Computed values

| crystal | symmetry | theory | remark | net moment [μB per atom] |
|---|---|---|---|---|
| trigonal Eu3(PO4)2 (europium(II) phosphate) | P-3, no. 147 | r²SCAN | the magnetic order is undecided | 1.6 |
| tetragonal Tl2CdGeTe4 | I-42m, no. 121 | r2SCAN+rVV10 | - | 0.0 |
| monoclinic CaBe2F6 | C2, no. 5 | HSE | - | 0.0 |
| monoclinic Cu2GeTe2Se | Cc, no. 9 | r2SCAN+rVV10 | - | 0.0 |
| tetragonal PbEu2SnTe4 | P4/mmm, no. 123 | r²SCAN | - | 0.0 |
| cubic zinc cyanide | P-43m, no. 215 | r2SCANh | - | 0.0 |
| rhombohedral Tl2CO3 (thallium carbonate) | R32, no. 155 | r²SCAN | - | 0.0 |
| perovskite CeFeO3 | - | HSE | - | 0.0 |
| C4H4N2Br2 | P-1 | r2SCAN+D4 | - | 0.0 |
| cubic Ti3HgN | Pm-3m, no. 221 | GGA-PBE | - | 0.2 |
| tetragonal Cs2PtI5 | P4/mmm, no. 123 | r2SCAN+rVV10 | - | 0.0 |
| tetragonal NaCoS2 | I4/mcm, no. 140 | r²SCAN | - | 0.0 |